Computed values

[DFT-LDA] TiTaAl4 (Amm2), (010) surface, 7.7 Å film: ⟨d_NN⟩ = 2.708 Å, film thickness t from the outermost nuclear positions = 6.132 Å, minimum interatomic distance = 2.650 Å
[DFT (PBEsol)] GeSi₃C (010) surface (Cm), t_film = 7.1 Å: ⟨d_NN⟩ = 2.006 Å, film thickness t from the outermost nuclear positions = 6.083 Å, minimum interatomic distance = 1.785 Å
[DFT (PBEsol)] ordered Ta₀.₆Nb₀.₄C (010) surface (Immm), t_film = 8.9 Å: ⟨d_NN⟩ = 2.126 Å, film thickness t from the outermost nuclear positions = 6.764 Å, minimum interatomic distance = 2.036 Å
[DFT (PBE)] Cu₂Zn (100) surface (C2/m), t_film = 3.9 Å: ⟨d_NN⟩ = 2.501 Å, film thickness t from the outermost nuclear positions = 2.652 Å, minimum interatomic distance = 2.480 Å
[r2SCAN meta-GGA] orthorhombic FeSe₂ (010) surface, t_film = 14.5 Å (remark: doubtful): ⟨d_NN⟩ = 2.335 Å, film thickness t from the outermost nuclear positions = 13.06 Å, minimum interatomic distance = 2.252 Å
[DFT (PBE)] InCu₃O₂ (0001) surface (R3̄m), t_film = 13.1 Å: ⟨d_NN⟩ = 1.964 Å, film thickness t from the outermost nuclear positions = 10.73 Å, minimum interatomic distance = 1.850 Å
[DFT (PBE)] PbGeCSi (R3m), (11-20) surface, 7.7 Å film: ⟨d_NN⟩ = 2.063 Å, film thickness t from the outermost nuclear positions = 6.783 Å, minimum interatomic distance = 1.774 Å
[DFT (PBEsol)] Cd₂PCl, slab cut parallel to the (112̄0) plane, about 9 Å thick, orientation given in the ordered crystal's axes, with arsenic in place of the outermost phosphorus: ⟨d_NN⟩ = 2.509 Å, out-of-plane distance between the outermost atoms = 7.610 Å, distance from a substituent to the closest unsubstituted atom of the slab = 2.498 Å
[DFT (PBEsol)] Li₂AgSn₂ (001) surface (I4₁/amd), t_film = 5.0 Å: ⟨d_NN⟩ = 2.701 Å, film thickness t from the outermost nuclear positions = 3.298 Å, minimum interatomic distance = 2.629 Å
[DFT (PBEsol)] Ni₂AuSn (001) surface (Cmcm), t_film = 6.4 Å: ⟨d_NN⟩ = 2.582 Å, film thickness t from the outermost nuclear positions = 4.638 Å, minimum interatomic distance = 2.501 Å
[DFT (PBEsol)] RuIr (110) surface (P4/mmm), t_film = 9.5 Å: ⟨d_NN⟩ = 2.618 Å, film thickness t from the outermost nuclear positions = 7.451 Å, minimum interatomic distance = 2.596 Å
[r2SCAN meta-GGA] TiSiO₄ (010) surface (Cmmm), t_film = 6.3 Å: ⟨d_NN⟩ = 1.778 Å, film thickness t from the outermost nuclear positions = 5.686 Å, minimum interatomic distance = 1.680 Å
[DFT (PBEsol)] ordered Si₂.₅Ge₁.₅C (100) surface (Imm2), t_film = 3.5 Å: ⟨d_NN⟩ = 2.019 Å, film thickness t from the outermost nuclear positions = 3.227 Å, minimum interatomic distance = 1.783 Å
[DFT (PBEsol)] TiRuO₄ (110) surface (I4₁md), t_film = 6.9 Å: ⟨d_NN⟩ = 1.863 Å, film thickness t from the outermost nuclear positions = 6.690 Å, minimum interatomic distance = 1.811 Å
[r2SCAN meta-GGA] Mg2CdZn2Te5 (Imm2), (010) surface, 8.9 Å film: ⟨d_NN⟩ = 2.683 Å, film thickness t from the outermost nuclear positions = 7.356 Å, minimum interatomic distance = 2.596 Å
[DFT (PBEsol)] RuRhAl₂ (110) surface (P4/mmm), t_film = 6.3 Å: ⟨d_NN⟩ = 2.548 Å, film thickness t from the outermost nuclear positions = 4.202 Å, minimum interatomic distance = 2.525 Å